DFT results

Q: What does DFT (r2SCAN) give for Pd/Tl site exchange in trigonal TlPd2Se3 (P-3m1, No. 164) (charge: 0)?
A: The antisite pair formation energy (nearby sites) is 2.71 eV.

Task: estimate the DFT (r2SCAN) result for Pr/Ru site exchange in pyrochlore Pr2Ru2O7 (charge: 0).
Answer: antisite pair formation energy (nearby sites) 2.76 eV

Task: estimate the DFT (r2SCAN) result for B and Sc on each other's sites in ScB4 (P4/mbm) (charge: 0) (remark: ends as another defect, in which an exchanged atom lies far from the site that it was given).
Answer: antisite pair formation energy (nearby sites) 7.17 eV